DFT results

Ge dangling bond (backed by three Ge) with added F near the interface of GeO2 on Ge(001) (model 2), 0.0 Å into the Ge from interface 2 by hybrid DFT (HSE06) (remark: one site in one model; shallow levels aren't counted; a lower structure may be missing) -> q for all EF within the Ge band gap 0.00 e